Simulation summary

r2SCAN+rVV10 predicts that Hf0.55Al0.25Si0.13Ti0.07O1.88 glass (remark: a learned potential made the glass) has a density of 6.857 g/cm³, a Young's modulus of 134.154 GPa, a mean coordination of the cations of 5.570, a mean bond length of 1.989 Å and a formation energy of -3.463 eV/atom.